First-principles data

MgScAlHfN4 [P2/m] by r2SCAN => hole effective mass (harmonic mean over directions) 0.616 mₑ, highest zone-center phonon frequency of the computed cell 686.3 cm⁻¹, ΔH_mix relative to MgSc2HfN4 (P2/m) and MgAl2HfN4 (P2/m) 68.29 meV/atom
Zn2Mg3S2SeTe2 [Cm, #8] by PBEsol (remark: doubtful) => hole effective mass (harmonic mean over directions) 0.617 mₑ
LuNa3Br6 [R3, #146] by r2SCAN => hole effective mass (harmonic mean over directions) 1.167 mₑ
Ca3Sr3As4P2 [P-62m, #189] by r2SCAN => hole effective mass (harmonic mean over directions) 0.541 mₑ, highest zone-center phonon frequency of the computed cell 352.5 cm⁻¹, ΔH_mix relative to Ca3As2P (P-62m) and Sr3As2P (P-62m) 11.39 meV/atom
AuBO2 [C2/c, #15] by LDA (remark: doubtful: it relaxed to a cell whose proportions differ from the given one's by over 8%) => hole effective mass (harmonic mean over directions) 1.591 mₑ
Rb2K2Sr3CaBi4 [Fmm2] by optB88-vdW (remark: doubtful) => hole effective mass (harmonic mean over directions) 1.146 mₑ
Cs2GeS3 [C2/m] by r²SCAN+D3(BJ)-ATM (remark: doubtful) => hole effective mass (harmonic mean over directions) 2.038 mₑ
Al3P2As [Pmn21] by r2SCAN => hole effective mass (harmonic mean over directions) 0.409 mₑ, G_H 49.91 GPa, Young's modulus E in the Hill approximation 125.5 GPa, VRH Poisson's ratio 0.257, empirically estimated Vickers hardness 7.537 GPa